compound	symmetry	theory	remark	formation enthalpy [eV per atom]
CrRh2	Immm	hybrid DFT (HSE06)	not the ground state; doubtful	0.35